an isolated pair of neutral As and Ta atoms, lowest electronic state found, relative to the separate atoms by scalar-relativistic ωB97M-V (remark: not checked against measurements; lacks spin-orbit coupling, which matters here) => interaction energy at a separation of 1.6 Å 10.65 eV, interaction energy at a separation of 1.8 Å 1.342 eV, interaction energy at a separation of 2 Å -2.222 eV, interaction energy at a separation of 2.2 Å -3.009 eV
pair of neutral H atoms in vacuum, lowest electronic state found, relative to the separated-atom limit by scalar-relativistic MP2 (remark: not checked against measurements) => interaction energy at a separation of 0.25 Å 15.62 eV, interaction energy at a separation of 0.3 Å 8.370 eV, interaction energy at a separation of 0.35 Å 3.758 eV, interaction energy at a separation of 0.4 Å 0.736 eV, interaction energy at a separation of 0.45 Å -1.270 eV, interaction energy at a separation of 0.5 Å -2.600 eV
an isolated pair of neutral P and Tc atoms, lowest electronic state found, relative to the separate atoms by scalar-relativistic CCSD(T) (remark: not checked against measurements) => interaction energy at a separation of 1.8 Å -1.426 eV, interaction energy at a separation of 2 Å -2.575 eV
Tc–Ag pair (neutral atoms, isolated), lowest electronic state found, relative to the separated-atom limit by scalar-relativistic ωB97M-V (remark: not checked against measurements) => interaction energy at a separation of 0.35 Å 8096.0 eV, interaction energy at a separation of 0.4 Å 5553.8 eV, interaction energy at a separation of 0.45 Å 3948.1 eV, interaction energy at a separation of 0.5 Å 2906.1 eV, interaction energy at a separation of 0.6 Å 1663.8 eV, interaction energy at a separation of 0.7 Å 971.7 eV
Cl–Ti pair (neutral atoms, isolated), lowest electronic state found, relative to the separated-atom limit by scalar-relativistic MP2 (remark: not checked against measurements) => interaction energy at a separation of 2 Å -3.703 eV
He–Cr pair (neutral atoms, isolated), lowest electronic state found, relative to the separated-atom limit by scalar-relativistic r2SCAN (remark: not checked against measurements) => interaction energy at a separation of 2 Å 0.377 eV, interaction energy at a separation of 2.2 Å 0.243 eV, interaction energy at a separation of 2.4 Å 0.159 eV, interaction energy at a separation of 2.6 Å 0.103 eV, interaction energy at a separation of 2.8 Å 0.066 eV
an isolated pair of neutral In and Au atoms, lowest electronic state found, relative to the separate atoms by scalar-relativistic r2SCAN (remark: not checked against measurements) => interaction energy at a separation of 0.9 Å 497.5 eV, interaction energy at a separation of 1 Å 316.6 eV, interaction energy at a separation of 1.1 Å 204.3 eV, interaction energy at a separation of 1.2 Å 133.1 eV, interaction energy at a separation of 1.3 Å 87.15 eV, interaction energy at a separation of 1.4 Å 56.19 eV
an isolated pair of neutral Li and Xe atoms, lowest electronic state found, relative to the separate atoms by scalar-relativistic MP2 (remark: not checked against measurements) => interaction energy at a separation of 0.125 Å 7447.1 eV, interaction energy at a separation of 0.15 Å 5451.1 eV, interaction energy at a separation of 0.2 Å 3237.2 eV, interaction energy at a separation of 0.25 Å 2056.2 eV, interaction energy at a separation of 0.3 Å 1366.7 eV, interaction energy at a separation of 0.35 Å 950.9 eV
an isolated pair of neutral Pd and Au atoms, lowest electronic state found, relative to the separate atoms by scalar-relativistic MP2 (remark: not checked against measurements) => interaction energy at a separation of 1.5 Å 30.23 eV, interaction energy at a separation of 1.6 Å 18.48 eV, interaction energy at a separation of 1.8 Å 6.033 eV, interaction energy at a separation of 2 Å 0.994 eV, interaction energy at a separation of 2.2 Å -0.857 eV, interaction energy at a separation of 2.4 Å -1.325 eV
V–Xe pair (neutral atoms, isolated), lowest electronic state found, relative to the separated-atom limit by scalar-relativistic r2SCAN (remark: not checked against measurements) => interaction energy at a separation of 0.3 Å 7899.1 eV, interaction energy at a separation of 0.35 Å 5343.4 eV, interaction energy at a separation of 0.4 Å 3766.3 eV, interaction energy at a separation of 0.45 Å 2736.7 eV, interaction energy at a separation of 0.5 Å 2005.0 eV, interaction energy at a separation of 0.6 Å 1096.6 eV
Be–I pair (neutral atoms, isolated), lowest electronic state found, relative to the separated-atom limit by scalar-relativistic MP2 (remark: not checked against measurements) => interaction energy at a separation of 0.45 Å 651.3 eV, interaction energy at a separation of 0.5 Å 495.2 eV, interaction energy at a separation of 0.6 Å 292.9 eV, interaction energy at a separation of 0.7 Å 178.5 eV, interaction energy at a separation of 0.8 Å 113.3 eV, interaction energy at a separation of 0.9 Å 74.78 eV
Kr–Os pair (neutral atoms, isolated), lowest electronic state found, relative to the separated-atom limit by scalar-relativistic PBE0 (remark: not checked against measurements) => interaction energy at a separation of 0.35 Å 9306.1 eV, interaction energy at a separation of 0.4 Å 6390.7 eV, interaction energy at a separation of 0.45 Å 4509.0 eV, interaction energy at a separation of 0.5 Å 3212.7 eV, interaction energy at a separation of 0.6 Å 1686.1 eV, interaction energy at a separation of 0.7 Å 957.1 eV
Cs–Hf pair (neutral atoms, isolated), lowest electronic state found, relative to the separated-atom limit by scalar-relativistic r2SCAN (remark: not checked against measurements) => interaction energy at a separation of 0.4 Å 8451.1 eV, interaction energy at a separation of 0.45 Å 5826.5 eV, interaction energy at a separation of 0.5 Å 4153.1 eV, interaction energy at a separation of 0.6 Å 2268.0 eV, interaction energy at a separation of 0.7 Å 1296.3 eV, interaction energy at a separation of 0.8 Å 769.4 eV
Li–Cr pair (neutral atoms, isolated), lowest electronic state found, relative to the separated-atom limit by scalar-relativistic Hartree-Fock (remark: not checked against measurements) => interaction energy at a separation of 0.7 Å 72.61 eV, interaction energy at a separation of 0.8 Å 46.51 eV, interaction energy at a separation of 0.9 Å 30.44 eV, interaction energy at a separation of 1 Å 20.71 eV, interaction energy at a separation of 1.1 Å 14.02 eV, interaction energy at a separation of 1.2 Å 9.799 eV
Si–Ge pair (neutral atoms, isolated), lowest electronic state found, relative to the separated-atom limit by scalar-relativistic r2SCAN (remark: not checked against measurements) => interaction energy at a separation of 1.8 Å -0.999 eV, interaction energy at a separation of 2 Å -2.724 eV
Al–Zn pair (neutral atoms, isolated), lowest electronic state found, relative to the separated-atom limit by scalar-relativistic PBE0 (remark: not checked against measurements) => interaction energy at a separation of 1.8 Å 2.749 eV, interaction energy at a separation of 2 Å 0.951 eV, interaction energy at a separation of 2.2 Å 0.089 eV, interaction energy at a separation of 2.4 Å -0.278 eV
K–Fe pair (neutral atoms, isolated), lowest electronic state found, relative to the separated-atom limit by scalar-relativistic LDA (remark: not checked against measurements) => interaction energy at a separation of 1.1 Å 39.38 eV, interaction energy at a separation of 1.2 Å 24.42 eV, interaction energy at a separation of 1.3 Å 14.79 eV, interaction energy at a separation of 1.4 Å 8.707 eV, interaction energy at a separation of 1.5 Å 5.001 eV, interaction energy at a separation of 1.6 Å 2.847 eV
S–Ta pair (neutral atoms, isolated), lowest electronic state found, relative to the separated-atom limit by scalar-relativistic MP2 (remark: not checked against measurements; lacks spin-orbit coupling, which matters here; less sure, as one determinant describes the pair poorly) => interaction energy at a separation of 1.1 Å 77.15 eV
Ne–As pair (neutral atoms, isolated), lowest electronic state found, relative to the separated-atom limit by scalar-relativistic PBE0 (remark: not checked against measurements) => interaction energy at a separation of 0.45 Å 907.8 eV, interaction energy at a separation of 0.5 Å 669.5 eV, interaction energy at a separation of 0.6 Å 391.3 eV, interaction energy at a separation of 0.7 Å 237.9 eV, interaction energy at a separation of 0.8 Å 142.0 eV, interaction energy at a separation of 0.9 Å 84.69 eV
P–Pt pair (neutral atoms, isolated), lowest electronic state found, relative to the separated-atom limit by scalar-relativistic Hartree-Fock (remark: not checked against measurements; lacks spin-orbit coupling, which matters here) => interaction energy at a separation of 1.6 Å 5.474 eV, interaction energy at a separation of 1.8 Å 0.934 eV, interaction energy at a separation of 2 Å -0.413 eV
Ar–Ge pair (neutral atoms, isolated), lowest electronic state found, relative to the separated-atom limit by scalar-relativistic CCSD(T) (remark: not checked against measurements) => interaction energy at a separation of 2.6 Å 0.154 eV, interaction energy at a separation of 2.8 Å 0.033 eV
an isolated pair of neutral C and Hf atoms, lowest electronic state found, relative to the separate atoms by scalar-relativistic PBE0 (remark: not checked against measurements; lacks spin-orbit coupling, which matters here) => interaction energy at a separation of 0.8 Å 119.8 eV, interaction energy at a separation of 0.9 Å 68.82 eV, interaction energy at a separation of 1 Å 39.19 eV, interaction energy at a separation of 1.1 Å 21.44 eV, interaction energy at a separation of 1.2 Å 10.80 eV, interaction energy at a separation of 1.3 Å 4.312 eV
F–Ir pair (neutral atoms, isolated), lowest electronic state found, relative to the separated-atom limit by scalar-relativistic ωB97M-V (remark: not checked against measurements; lacks spin-orbit coupling, which matters here) => interaction energy at a separation of 1.4 Å 2.330 eV, interaction energy at a separation of 1.5 Å -0.954 eV, interaction energy at a separation of 1.6 Å -2.657 eV
Cl–Co pair (neutral atoms, isolated), lowest electronic state found, relative to the separated-atom limit by scalar-relativistic Hartree-Fock (remark: not checked against measurements) => interaction energy at a separation of 1.8 Å -0.559 eV